First-principles data

With r2SCAN, we obtain for Sr2CuAu3Ge4 [P-4m2] an electronic DOS at the Fermi energy of 0.35 per eV per atom.
With r2SCAN, we obtain for SrAg [No. 63] an interband imaginary permittivity ε″ at 0.5 eV of 24, an interband imaginary permittivity ε″ at 0.75 eV of 46, an interband imaginary permittivity ε″ at 1 eV of 23, an interband imaginary permittivity ε″ at 1.25 eV of 17, an interband imaginary permittivity ε″ at 1.5 eV of 12 and an interband imaginary permittivity ε″ at 2 eV of 9.3.
With r2SCAN, we obtain for Pt₁₄AgSb [No. 65] an unscreened Drude plasma energy of 6.55 eV, a lowest of the three principal unscreened plasma energies of 5.99 eV, a localised surface plasmon Q factor (−ε1/ε2) for 633 nm light of 1.0, a solar absorptance αs (opaque) of 23 %, a visible light transmission (VLT) through a 10 nm film of 23 % and a hyperbolic spectral bandwidth Δ(ħω) of 0.00 eV.
With r2SCAN, we obtain for MoRh₂Pt₄ [No. 12] a number of electrons in occupied 4d states per Mo atom of 5.0, an occupied Mo 4d band center relative to the Fermi level of -3.39 eV, a number of electrons in occupied 4d states per Rh atom of 8.2, an occupied Rh 4d band center relative to the Fermi level of -3.00 eV, a number of electrons in occupied 5d states per Pt atom of 8.9 and an occupied Pt 5d band center relative to the Fermi level of -3.80 eV.
Calculations on C₁₂H₁₄Cl₂I₄N₂Pb [No. 14] with r2SCAN+rVV10 yield an average QTAIM charge of N of -1.16 e, an average QTAIM charge of H of 0.26 e, an average QTAIM charge of Pb of 1.01 e, an average QTAIM charge of C of 0.06 e, an average QTAIM charge of I of -0.61 e and an average QTAIM charge of Cl of -0.25 e.
With r2SCAN, we obtain for the 193Ir Mössbauer spectrum of Na₂In₂IrO₆ [No. 12] a δIS (Ir, rel. to Ir metal) of -0.94 mm/s.
Calculations on Sr₂ThHfP₄ [No. 10] with r2SCAN+rVV10 yield a calculated energy band gap of 0.00 eV.
Calculations on La3Mg2Co [Cmmm] with r2SCAN yield a mean La Bader volume of 30.0 Å³, a mean Mg Bader volume of 30.7 Å³ and a mean Co Bader volume of 22.8 Å³.
With r2SCAN, we obtain for HfTiCSe [R3m] an average QTAIM charge of Hf of 1.86 e, an average QTAIM charge of Ti of 1.53 e, an average QTAIM charge of C of -2.17 e and an average QTAIM charge of Se of -1.22 e.
Calculations on YScAgAu [No. 99] with r2SCAN yield a bulk modulus of 91 GPa.
With r2SCAN, we obtain for Sr2PdCu3As4 [P-4m2] a mean Sr Bader volume of 17.9 Å³, a mean Pd Bader volume of 19.7 Å³, a mean Cu Bader volume of 14.4 Å³ and a mean As Bader volume of 22.6 Å³.
With r2SCAN+rVV10, we obtain for C4H10ClN [Pnma] a number of electrons in occupied 2p states per C atom of 3.0, a centre of gravity of the occupied C 2p states with respect to the top of the valence band of -4.06 eV, a number of electrons in occupied 1s states per H atom of 0.7, a centre of gravity of the occupied H 1s states with respect to the top of the valence band of -4.78 eV, a number of electrons in occupied 2p states per N atom of 3.6 and a centre of gravity of the occupied N 2p states with respect to the top of the valence band of -6.45 eV.
Calculations on Pt₂CuB₂ [No. 139] with r2SCAN yield an optical absorption per unit volume of a small spherical particle in water between 400 and 700 nm of 12 μm²/μm³ and an optical absorption per unit volume of a small spherical particle in water between 700 and 1350 nm of 6.4 μm²/μm³.
Calculations on Ba2CuGa4Ge3 [P-4m2] with r2SCAN yield a number of electrons in occupied 4p states per Ga atom of 2.2, an occupied Ga 4p band center relative to the Fermi level of -3.72 eV, a number of electrons in occupied 4s states per Ge atom of 1.4, an occupied Ge 4s band center relative to the Fermi level of -8.73 eV, a number of electrons in occupied 4p states per Ge atom of 3.0 and an occupied Ge 4p band center relative to the Fermi level of -3.48 eV.
With r2SCAN, we obtain for Sc₂CrRh₉ [No. 123] an elastic constant C11 of 312 GPa, an elastic constant C12 of 165 GPa, an elastic constant C13 of 167 GPa, an elastic constant C33 of 305 GPa, an elastic constant C44 of 141 GPa and an elastic constant C66 of 144 GPa.
Calculations on V₃Cr₂ [No. 139] with r2SCAN yield a ρ × λ (worst axis) of 8.49 ×10⁻¹⁶ Ω m² and a current spin polarisation P of -32 %.